AcCuS2 [#14] by r²SCAN → formation enthalpy -1.69 eV/atom
Hf6MnPt2 [Amm2] by r²SCAN → formation enthalpy -0.47 eV/atom
Sc2Cu3Zn [P63/mmc] by r²SCAN → formation enthalpy -0.29 eV/atom
MgSn2Se4 [#12] by r2SCAN+rVV10 → formation enthalpy -0.65 eV/atom
Ca3Zn2Ga [#164] by r²SCAN → formation enthalpy -0.33 eV/atom
LaCu4GeP2 [#129] by r²SCAN → formation enthalpy -0.47 eV/atom
Mg4Pd2In3 [#12] by r²SCAN → formation enthalpy -0.42 eV/atom
Cs2ScF5 [P4/mmm] by r²SCAN → formation enthalpy -3.68 eV/atom
Cs3RbCd2Cl8 [#164] by r2SCAN+rVV10 → formation enthalpy -1.90 eV/atom
Pd3Ag2Sn [#65] by r²SCAN → formation enthalpy -0.29 eV/atom
LaIrZn2 [#160] by r²SCAN → formation enthalpy -0.50 eV/atom
Ba12RhAu5 [#12] by r2SCAN+rVV10 → formation enthalpy -0.47 eV/atom
Rb3AuF8 [#186] by r²SCAN → formation enthalpy -2.06 eV/atom
Ca2Ir3InGa4 [#115] by r²SCAN → formation enthalpy -0.56 eV/atom
Sr2ZnBi2 [#36] by r2SCAN+rVV10 → formation enthalpy -0.84 eV/atom
Na2Li2MnO4 [#12] by r2SCAN+U → formation enthalpy -1.94 eV/atom
HfRh6Zn5 [#65] by r²SCAN → formation enthalpy -0.62 eV/atom
La3Al2Ge3 [#63] by r²SCAN → formation enthalpy -0.74 eV/atom
Y2VB6 [P6/mmm] by r²SCAN → formation enthalpy -0.62 eV/atom
Co5Ga3Ge2 [#63] by r²SCAN → formation enthalpy -0.10 eV/atom
Bi5Ga3Cl12 [#167] by r2SCAN+rVV10 → formation enthalpy -1.08 eV/atom
CoRhGaAl [#216] by r²SCAN → formation enthalpy -0.64 eV/atom
Ti2Co2IrPtAl2 [P-4m2] by r²SCAN → formation enthalpy -0.89 eV/atom
SrNpBr6 [#148] by r2SCAN+rVV10 → formation enthalpy -1.90 eV/atom
C6H12O2N2 [#2] by r2SCAN+rVV10 → formation enthalpy -0.40 eV/atom
Hf2MnSi2 [#12] by r²SCAN → formation enthalpy -0.73 eV/atom
CsPb(BF4)3 [#8] by r²SCAN → formation enthalpy -3.07 eV/atom
ScMgAu [#62] by r²SCAN → formation enthalpy -0.67 eV/atom
La2Rh2Zn [P4/mbm] by r²SCAN → formation enthalpy -0.63 eV/atom
CaSc2Ni2 [#127] by r²SCAN → formation enthalpy -0.18 eV/atom
Cu2CrBr6 [#15] by r2SCAN+U+rVV10 → formation enthalpy -0.65 eV/atom
Mg2Ag3In [#15] by r²SCAN → formation enthalpy -0.12 eV/atom